enargite-type Cu3PS4 by DFT (r2SCAN) -> clamped-ion dielectric permittivity ε(∞) 8.66, lattice contribution to the static dielectric constant 1.28, refractive index 2.94, birefringence δ 0.083, normal-incidence reflectivity from ε_∞ 0.243, electronic part of the polarisability (α_el) 23.5 Å³ per formula unit
Sr3EuRhO6 in R-3c, #167 by hybrid DFT (HSE06) -> clamped-ion dielectric permittivity ε(∞) 4.28, refractive index 2.07, birefringence δ 0.235, normal-incidence reflectivity from ε_∞ 0.121, electronic part of the polarisability (α_el) 19.8 Å³ per formula unit
BaYAlSe4 in P21/m, #11 by r²SCAN and r²SCAN+rVV10 (remark: has imaginary modes) -> clamped-ion dielectric permittivity ε(∞) 5.79, refractive index 2.41, birefringence δ 0.092, normal-incidence reflectivity from ε_∞ 0.170, electronic part of the polarisability (α_el) 28.4 Å³ per formula unit, highest polar longitudinal optical phonon frequency 425 cm^-1
CoSnF4 in P-1, #2 by r²SCAN+U and HSE06 -> clamped-ion dielectric permittivity ε(∞) 3.05, lattice contribution to the static dielectric constant 17.3, refractive index 1.75, birefringence δ 0.091, normal-incidence reflectivity from ε_∞ 0.074, electronic part of the polarisability (α_el) 8.03 Å³ per formula unit
KAg2AsO4 in I-42m, #121 by DFT (r2SCAN) (remark: has imaginary modes) -> clamped-ion dielectric permittivity ε(∞) 3.76, refractive index 1.94, birefringence δ 0.062, normal-incidence reflectivity from ε_∞ 0.102, electronic part of the polarisability (α_el) 14.0 Å³ per formula unit, highest polar longitudinal optical phonon frequency 811 cm^-1
LaP3O9·3H2O in P-6 by hybrid DFT (HSE06) -> clamped-ion dielectric permittivity ε(∞) 2.46, refractive index 1.57, birefringence δ 0.051, normal-incidence reflectivity from ε_∞ 0.049, electronic part of the polarisability (α_el) 18.8 Å³ per formula unit
CaAl2SiN4 in Pmn21 by DFT (r2SCAN) -> clamped-ion dielectric permittivity ε(∞) 4.43, lattice contribution to the static dielectric constant 4.89, refractive index 2.10, birefringence δ 0.027, normal-incidence reflectivity from ε_∞ 0.126, electronic part of the polarisability (α_el) 11.6 Å³ per formula unit
BaLaMgNbO6 in F-43m by DFT (r2SCAN) (remark: has imaginary modes) -> clamped-ion dielectric permittivity ε(∞) 4.66, refractive index 2.16, birefringence δ 0.000, normal-incidence reflectivity from ε_∞ 0.135, electronic part of the polarisability (α_el) 17.1 Å³ per formula unit, highest polar longitudinal optical phonon frequency 723 cm^-1